We ran DFT (LDA) on the (001) surface of HgP2 [P43212] (4.9 Å film) (remark: doubtful: it includes the strain energy of another functional's geometry) and found that its E_surf is 0.6 J/m^2.
When a (100)-oriented surface of tetragonal Sn2InPdBa [I4mm] (9.7 Å slab) is calculated with DFT (r2SCAN), the E_surf is 0.7 J/m^2.